| Crystal | Symmetry | Theory | Result |
|---|---|---|---|
| NaV4O8 | Pm | r²SCAN+U | density 4.33 g/cm³ |
| Cs3RhF6 | C2/m | DFT-r2SCAN | density 4.80 g/cm³; cohesive energy 3.89 eV/atom |
| Ca3Ta2O8 | P1 | DFT-r2SCAN | density 6.09 g/cm³; energy above competing phases 25 meV/atom; cohesive energy 6.76 eV/atom |
| ordered Hf0.5Zr0.5B2 | Cmmm | DFT-r2SCAN | density 8.08 g/cm³; energy above competing phases 438 meV/atom; cohesive energy 6.76 eV/atom; states at Fermi level 0.13 per eV per atom |
| Ba2(OH)4·3H2O | Pm | r²SCAN+rVV10 | density 3.51 g/cm³; energy above competing phases 41 meV/atom; cohesive energy 4.04 eV/atom |
| Zr6RePd2 | P-62m | DFT-PBEsol | density 8.90 g/cm³; states at Fermi level 1.11 per eV per atom |
| CaAgSeF | P4/nmm | DFT-r2SCAN | density 5.56 g/cm³; energy above competing phases 21 meV/atom; cohesive energy 4.29 eV/atom |
| Li2Mn3AlO8 | C2/m | r²SCAN+U | density 4.08 g/cm³; energy above competing phases 1 meV/atom |
| TaNb6C | Cm | r²SCAN+rVV10 | density 9.46 g/cm³; energy above competing phases 56 meV/atom; cohesive energy 7.28 eV/atom; states at Fermi level 0.84 per eV per atom |
| MnThF6 | Fm-3m | r²SCAN+U | density 4.04 g/cm³; energy above competing phases 90 meV/atom |
| TlVF3 | P63/mmc | r²SCAN+U | density 6.32 g/cm³; energy above competing phases 93 meV/atom |
| Li2CaRu3P3 | P4/nmm | DFT-r2SCAN | density 5.05 g/cm³; energy above competing phases 18 meV/atom; cohesive energy 4.67 eV/atom; states at Fermi level 0.17 per eV per atom |